Calculated properties

Formula; Space group; Case; Method; Remark; Volume [Å³/atom]
YScTa2O8; I-4; -; MACE-MPA-0 (machine-learned potential); -; 12.1
orthorhombic ordered W₀.₅Mo₀.₅; Cmme, #67; (010) in-plane biaxial strain of -1%; EAM (force field); -; 15.6
orthorhombic Mg₃AsBi; Cmme, #67; -; AM05; doubtful: it relaxed to a cell whose proportions differ from the given one's by over 8%; 26.5
GePb3; P-4m2; at 3 GPa; GGA-PBE; -; 35.5
orthorhombic TiMo; Cmmm, #65; ε_[010] = +0.5%, uniaxial; EAM (force field); doubtful: it relaxed to a cell whose proportions differ from the given one's by over 8%; 16.6
hexagonal ZrMoP; P6̄2m, #189; (0001) in-plane biaxial strain of -1.6%; CHGNet 0.3.0 (machine-learned potential); -; 16.2
In4P3Sb; Amm2; +2.4% uniaxial strain along [010]; DFT-LDA; -; 27.3
Ta5NbC2N4; Cm; -; GGA-PBE; -; 11.8